| Formula | Functional | Remark | Rate constant k_hop(25 °C) per path, easiest direction [s⁻¹] | Rate constant k_hop(100 °C) per path, easiest direction [s⁻¹] | Rate constant k_hop(250 °C) per path, easiest direction [s⁻¹] | Rate constant k_hop(400 °C) per path, easiest direction [s⁻¹] |
|---|---|---|---|---|---|---|
| a single Pt adatom on W(211) | transition-state theory on PBEsol | the same calculation in r2SCAN+rVV10 missed its lab check on barriers | 25000 | 870000 | 5e+07 | 4.7e+08 |